Compound, Symmetry, System, Method, Remark, Work function [eV]
La-Ru-Ni-Ga compound LaRuNiGa₂, "P4/nmm, No. 129", "(100) facet, thickness t = 4.3 Å", r²SCAN, -, 3.0
nickel aluminum phosphide NiAlP, "F4̄3m, No. 216", "(110) facet, thickness t = 15.4 Å", r²SCAN, -, 4.4
Rh-Cu compound Rh₄Cu, "I4/m, No. 87", "(110) facet, thickness t = 4.2 Å", rev-vdW-DF2, -, 5.0
Y-Ga compound YGa₆, "P4/nbm, No. 125", "(101) facet, thickness t = 11.6 Å", r²SCAN, -, 4.1
Fe-Rh-Al compound FeRh₃Al₂, "P4/mmm, No. 123", "(101) facet, thickness t = 8.4 Å", r²SCAN, -, 4.1
CaLaIrCu, Amm2, "(010) surface, 10.1 Å film", r²SCAN, -, 3.2
Ag-Cu-Au-Sn compound AgCuAu₂Sn₂, "Cmme, No. 67", "(010) facet, thickness t = 6.6 Å", r²SCAN, doubtful, 4.4
cobalt nickel telluride CoNiTe₄, "C2/m, No. 12", "(010) facet, thickness t = 7.7 Å", GGA-PBEsol, -, 4.7
Sc2PdCu2, -, "(110) film, about 12 Å thick (on the ordered crystal's own axes), with Au for the outermost Cu", vdW-DF3-opt1, -, 4.1
BaZnIn4, Cmcm, "(110) surface, 9.0 Å film", HSE12s, -, 3.2
MgAuIn, F-43m, "(110) surface, 4.5 Å film", r²SCAN, -, 4.0
nickel tin arsenide Ni₂SnAs, "Pmmn, No. 59", "(001) facet, thickness t = 13.0 Å", HSE06, -, 4.4